ωB97X-D3(BJ) gives the entrance-channel complex of gas-phase protonolysis, WOF4 + (CH3)2NNH2 → WO(CH3N(CH3)NH)F3 + HF (in the singlet electronic state) a H–F distance (bond formed in the reaction) of 2.10 Å and a Mayer bond index of the H-F bond that the reaction creates of 0.00.

ωB97X-D3(BJ) gives the product complex of the gas-phase protolysis NbH2F3 + H2 → NbH3F2 + HF (singlet) a H–F distance (bond formed in the reaction) of 0.93 Å and a Mayer bond index of the H-F bond that the reaction creates of 0.93.

ωB97X-D3(BJ) predicts that the gas-phase protolysis transition state [AlF3···CH3C(O)OH]‡ leading to Al(CH3C(O)O)F2 + HF (along the singlet reaction coordinate) has an incipient H–F bond distance of 0.96 Å and a Mayer bond order of the developing hydrogen–fluorine bond of 0.84.

ωB97X-D3(BJ) predicts that the reactant adduct in the vapor-phase protolysis step MoF5 + HCOOH → Mo(HCOO)F4 + HF (doublet spin state) has a H–F distance (bond formed in the reaction) of 1.57 Å and a Mayer bond index of the H-F bond that the reaction creates of 0.13.